- C_O with added F near the a-HfO$_{2}$/a-In$_{2}$O$_{3}$ interface, depth in a-In$_{2}$O$_{3}$ = 2.3 Å, relative to interface 1: HISS (remark: one site in one model; one charge is only metastable; the glass itself may hold the carrier; includes a wider rearrangement of the stack; an unsure charge correction; its depth differs with its charge; the same calculation in HSE06 missed its lab check) E(+5/+3) − E$_{V}$, with E$_{V}$ of amorphous In$_{2}$O$_{3}$ 3.08 eV
- amorphous In-Ga oxide (In:Ga = 1:2), Ga atom (bonded to 5 O; 3.55 Å from the defect) at an O vacancy holding one H (charge +1; as H on metal; the missing O was bonded to 1 In and 2 Ga; nearest metals Ga at 1.7 Å, In at 2.2 Å, Ga at 2.4 Å, In at 3.2 Å and Ga at 3.6 Å): r2SCAN (remark: such values missed their lab check; a learned potential made the glass; the sign means little, as η is near 1) NQCC C_Q for Ga-71 -13.6 MHz, electric field gradient asymmetry parameter 0.96
- amorphous 1:4:1 indium-gallium-zinc oxide, O atom (of those within 4 Å) whose 1s level changes most at an O vacancy (charge 0): r2SCAN with a full core hole (remark: such values missed their lab check; a learned potential made the glass; some sites may ionize in a larger cell; some sites include a lasting rearrangement of the glass) shift of the O K-edge absorption onset relative to the same atom without the defect, mean over the 8 sites bonded to 3 Ga -0.16 eV, chemical shift of the O K-edge NEXAFS onset from the same atom's defect-free value, mean across the 8 sites with 1 In and 2 Ga in the first coordination shell -0.20 eV, O K-edge XAS onset shift versus the same atom in the defect-free cell, averaged over 3 sites with 1 In, 1 Ga and 1 Zn neighbours -0.26 eV, ⟨ΔE$_{centroid}$⟩ (O K-edge XAS, same atom with defect minus without, mean over 32 sites) -0.05 eV, defect-induced shift of the O K-edge XAS centroid for the same atom (lowest of 32 sites) -0.64 eV, highest value over 32 sites of the oxygen K-edge X-ray absorption centroid shift, referenced to the same atom without the defect 0.34 eV
- zinc-blende CdTe (F-43m), In on Cd's site next to interstitial H, charge 0, atom: In with 1 H at 1.78 Å and 4 Te at 2.83 to 3.57 Å, part of the defect: r2SCAN ΔSCF (remark: such values missed their lab check, which had only other elements) In 3d core-level binding energy shift relative to substitutional In on the Cd site in charge state +1 -0.81 eV, In 3d BE shift due to initial-state effects, relative to the In-on-Cd defect at q = +1 -0.83 eV, In 3d XPS shift due to final-state effects (referenced to indium substituting for cadmium in the +1 charge state) 0.02 eV
- hydroxylated bixbyite-type Y$_{2}$O$_{3}$(111) (3.1 bridging OH nm⁻²), band of the bend of OH bonded to three Y (the higher in wavenumber of 2 such; 2 modes per cell) at the reacting site before the step O-H* + MoO2Cl2 → O-MoO2Cl* + HCl, computational cell 1.9 nm² in area: r2SCAN+rVV10 (remark: such values missed their lab check in r2SCAN+rVV10) harmonic freq. (intensity-weighted avg.) 559 cm^-1, harmonic frequency with H replaced by D 413 cm^-1
- zinc blende InP (F$\bar{4}$3m), complex of a nitrogen-on-phosphorus substitution and a silicon-on-indium substitution (N$_{\mathrm{P}}$–Si$_{\mathrm{In}}$), trigonal C_3v center, charge q = +1: RPBE at r2SCAN's lattice d(N–Si) at the defect (64-atom host supercell, 1 k-point) 1.804 Å
- TiSi$_{2}$ (Fddd), aluminum atoms randomly occupying silicon lattice sites, concentration 4% on the silicon sublattice, 2.9 per 100 sites overall: PBEsol RMS atomic displacement from lattice sites 0.03 Å, max. principal strain vs. ideal crystal of equal volume, any cell, ±2 % points 0.1 %
- monoclinic HfO2 (P21/c), Al on Hf's site next to W on Hf's site, charge -2, spin 3/2, about C1 symmetry, nucleus: Hf with 7 O at 2.03 to 2.27 Å, 3.12 Å from the atom with the most spin: PBEsol on HSE06 geometries ∫(ρ↑ − ρ↓) dV over the atom's Voronoi cell 0.020 electrons
- α-quartz SiO2(0001) with 9.7 geminal silanols per nm², S atom (bonded to O of the surface; accepting an H bond from O) of adsorbed atomic S, coverage 0.70 per nm²: r2SCAN ΔSCF on r2SCAN+rVV10 geometries (remark: its lab check passed, but had no case like this; at best metastable, as a reacted form is lower) E$_{B}$(S 2p3/2) (adsorbate-free surface E$_{vac}$ = 0, calibrated to one experimental line) 168.04 eV
- (0001)-oriented wurtzite-type Al$_{0.86}$B$_{0.14}$N between N-terminated WN(0001) electrodes at zero bias, thickness 8 cation layers, zigzag-chain ordering of the minority cation, WN in the NiAs structure strained to the film's in-plane lattice, single domain, abrupt interfaces: r2SCAN+rVV10 (remark: not checked against measurements) lower principal epitaxial strain of the electrode on the film (tensile positive) -5.5 %, electrode ε$_{1}$ (higher principal value, matched to film, tensile +) -5.2 %
- NbP (I41md), free-standing 1.09 nm thick (112) film, 10 atomic layers, unlike faces with the top one Nb-terminated, with 3.4 Cl atoms/nm² adsorbed in an ordered layer on the top face, 300 K, current along [1-10]: PBEsol on rescaled r2SCAN geometries (remark: not checked against measurements; functionals differ widely on its moments) conductance per unit width in the ballistic limit (Fermi energy shifted by -0.2 eV) 1.68 G₀/nm, conductance per unit width in the ballistic limit (Fermi energy shifted by -0.1 eV) 2.26 G₀/nm, conductance per unit width in the ballistic limit (Fermi energy shifted by +0.1 eV) 3.53 G₀/nm, conductance per unit width in the ballistic limit (Fermi energy shifted by +0.2 eV) 3.79 G₀/nm
- surface reaction Si$_{3}$H$_{8}$_ad → SiH$_{3}$SiHSiH$_{3}$_ad + H_ad on Si-terminated MoSi$_{2}$(112) (tetragonal phase) in the presence of 5.6 coadsorbed I per nm², slab area 1.24 × 10⁻¹⁴ cm² per cell: optB88-vdW//rev-vdW-DF2 (remark: the same calculation in rev-vdW-DF2 missed its lab check on clean surfaces' barriers; the surface itself rearranges; the barrier may be far too high, as the path may not begin at the reactant's lowest pose; the layer rearranges into a higher form than its reference, and a lower one may exist; the search may have missed a lower arrangement of the layer) transition-state energy relative to the adsorbed reactant 1.36 eV